First-principles data

harmonic transition-state theory on r2SCAN+rVV10//rev-vdW-DF2 predicts that the reaction Mo(PhEt)2* → Mo(cyclo[C(CHCH3)CHCHCHCHCH])(PhEt)* + H* on Mo(321) precovered with 5.4 CO per nm² (1.67 nm² cell, PhEt: ethylbenzene) (remark: the same calculation in rev-vdW-DF2 missed its lab check on clean surfaces' barriers; an adsorbate's ring lies on the surface, and has nearly left its metal; the barrier may be too low, as DFT didn't follow the whole path; may be too fast, as any rise to the separated fragments isn't counted) has a log10 of the forward rate constant in s⁻¹ at 200 °C of 4.8, a log10 of the forward rate constant in s⁻¹ at 300 °C of 6.1 and a log10 of the forward rate constant in s⁻¹ at 400 °C of 6.9.
harmonic transition-state theory on RPBE//rev-vdW-DF2 gives NH2NH* dissociation into NH2* and NH* on Ir(100) a log10 of the forward rate constant in s⁻¹ at 200 °C of 10.5, a log10 of the forward rate constant in s⁻¹ at 300 °C of 11.0, a log10 of the forward rate constant in s⁻¹ at 400 °C of 11.4 and a log10 of the reverse reaction rate per site in s⁻¹ at unit coverages and 300 °C of -3.0.
harmonic transition-state theory on optB88-vdW//rev-vdW-DF2 predicts that the reaction cyclo[CCCH2CHCHCHCHCH2]* → cyclo[CCCH2CHCHCHCHCH]* + H* on Al/Cu-terminated θ-CuAl2(101) (remark: the same calculation in rev-vdW-DF2 missed its lab check on barriers) has a log10 of the forward rate constant in s⁻¹ at 200 °C of 3.1, a log10 of the forward rate constant in s⁻¹ at 300 °C of 5.0, a log10 of the forward rate constant in s⁻¹ at 400 °C of 6.4 and a log10 of the reverse reaction rate per site in s⁻¹ at unit coverages and 300 °C of 1.7.
harmonic transition-state theory on rev-vdW-DF2 predicts that the surface reaction CH3OH(ads) → CH3O(ads) + H(ads) on Cp-covered Rh(111) (1.9 Cp nm⁻²) (A = 1.57 nm²) (remark: this method missed its lab check on clean surfaces' barriers) has a log10 of the forward rate constant in s⁻¹ at 200 °C of 6.5, a log10 of the forward rate constant in s⁻¹ at 300 °C of 7.4, a log10 of the forward rate constant in s⁻¹ at 400 °C of 8.0 and a log10 of the reverse reaction rate per site in s⁻¹ at unit coverages and 300 °C of 6.9.
harmonic transition-state theory on optB88-vdW//rev-vdW-DF2 gives adsorbed Ru(acac)2(CO)2 → adsorbed Ru(acac)(CO)2 + adsorbed acac on Ru(0001) pre-covered by Zn at 15.7 nm⁻² (1.59 nm² cell, acac: acetylacetonate) (remark: the same calculation in rev-vdW-DF2 missed its lab check on clean surfaces' barriers; DFT didn't follow the whole path; may be too fast, as any rise to the separated fragments isn't counted) a log10 of the forward rate constant in s⁻¹ at 200 °C of 3.0, a log10 of the forward rate constant in s⁻¹ at 300 °C of 4.7, a log10 of the forward rate constant in s⁻¹ at 400 °C of 5.9 and a log10 γ at 300 °C, γ = reaction probability per gas-surface collision of -8.3.
harmonic transition-state theory on rev-vdW-DF2 gives the AlI3* → AlI2* + I* step on Al/Ni-terminated NiAl(110) carrying 3.0 preadsorbed N,N'-dimethylacetamidinate (Me-amd) ligands per nm² (1.64 nm² cell, Me-amd: N,N'-dimethylacetamidinate) (remark: this method missed its lab check on clean surfaces' barriers; a pose with a barely broken bond is lower; an adsorbed state may be short-lived; it may split as it lands; no saddle, as the path falls straight to the products; may be too fast, as any rise to the separated fragments isn't counted) a log10 of the forward rate constant in s⁻¹ at 200 °C of 9.7, a log10 of the forward rate constant in s⁻¹ at 300 °C of 10.0 and a log10 of the forward rate constant in s⁻¹ at 400 °C of 10.2.
harmonic transition-state theory on rev-vdW-DF2 gives splitting of chemisorbed CH3CHCHC into adsorbed CH2CHCHC and a hydrogen adatom on Al-terminated Ni2Al3(10-11) (remark: this method missed its lab check on barriers) a log10 of the forward rate constant in s⁻¹ at 200 °C of 2.3, a log10 of the forward rate constant in s⁻¹ at 300 °C of 4.0, a log10 of the forward rate constant in s⁻¹ at 400 °C of 5.2 and a log10 of the reverse reaction rate per site in s⁻¹ at unit coverages and 300 °C of 0.8.
harmonic transition-state theory on rev-vdW-DF2 gives the surface reaction Si2Cl6(ads) → 2 SiCl3(ads) on Si-terminated C54-TiSi2(111) with 1.7 C6H6 per nm² coadsorbed (A = 1.82 nm²) (remark: this method missed its lab check on clean surfaces' barriers; only an estimate, as no saddle converged; may be too fast, as any rise to the separated fragments isn't counted) a log10 of the forward rate constant in s⁻¹ at 200 °C of 7.1, a log10 of the forward rate constant in s⁻¹ at 300 °C of 8.1, a log10 of the forward rate constant in s⁻¹ at 400 °C of 8.8 and a log10 of the reactive sticking coefficient at 300 °C, neglecting site blocking by the layer of -3.1.